| crystal | symmetry | method | G-modulus [GPa] | Young's modulus [GPa] |
|---|---|---|---|---|
| PtO₂ (platinum oxide) | No. 166 | r2SCAN+D4 | 50 | 126 |
| cation-ordered rocksalt Li₃NbO₄ | - | r2SCAN | 65 | 161 |
| KBa₃Hf₂Nb₂O₁₂ | No. 166 | r2SCAN+rVV10 | 111 | 277 |
| BaCu₂O₄ (barium copper oxide) | No. 69 | r2SCAN+U | 29 | 76 |
| AlReO4 | I-4m2 | r2SCAN | 76 | 203 |
| Li-Sc-Al compound LiScAl₂ | No. 123 | r2SCAN+rVV10 | 41 | 102 |
| Co₂(TeO₃)F₂ | No. 62 | r2SCAN+U | 44 | 111 |
| Ru₃OsSi₄ (ruthenium osmium silicide) | No. 229 | r2SCAN | 122 | 322 |
| Cu₃NiPd₂O₆ (copper nickel palladium oxide) | No. 47 | r2SCAN | 32 | 90 |
| SrPbMn2Si2O9 | Pca21 | r2SCAN+U | 48 | 122 |
| PdPtS2 | P42/m | r2SCAN | 45 | 121 |
| Cu2CdSiSe4 | Pmn21 | r2SCAN | 26 | 68 |
| K₂SrBeI₄Br₂ | No. 36 | r2SCAN | 5 | 12 |
| BaAgP₃ (barium silver phosphide) | No. 19 | r2SCAN | 27 | 68 |
| MgSnVO3F3 | P21 | r2SCAN | 73 | 188 |
| TlAgBi₂SnS₅ | No. 160 | r2SCAN+rVV10 | 14 | 40 |
| AgBO₂ | No. 9 | r2SCAN | 11 | 29 |
| SrSc₃Te₆ (strontium scandium telluride) | No. 12 | PBEsol | 15 | 38 |
| Na₆Cu₃Ti₂GeO₁₂ | No. 2 | r2SCAN+U | 64 | 161 |
| V7WO16 | Fmmm | r2SCAN | 115 | 296 |
| LiNiAsO₄ | No. 62 | r2SCAN+U | 61 | 152 |
| NiCu3Zn2 | P4/mmm | r2SCAN | 55 | 148 |
| TiMnPt2Si2 | Pmn21 | r2SCAN | 72 | 190 |
| Mn2Co4InSn | R-3m | r2SCAN | 83 | 209 |
| CaNiO₂ (calcium nickel oxide) | No. 166 | r2SCAN+U | 88 | 223 |
| K2TlZn6Sc3O12 | C2/m | r2SCAN | 56 | 146 |
| LaCu₂O₄ (lanthanum copper oxide) | No. 65 | r2SCAN | 45 | 120 |
| orthorhombic perovskite BiInO₃ | No. 33 | r2SCAN | 48 | 126 |
| Ca3Ta4Nb2O12 | Cmm2 | r2SCAN | 92 | 234 |
| trirutile ZnTa₂O₆ | - | r2SCAN | 91 | 237 |
| Th2Te5 | Cmcm | r2SCAN+D4 | 16 | 42 |
| Y-Au-Bi compound Y₃Au₃Bi₄ | No. 220 | r2SCAN+rVV10 | 39 | 101 |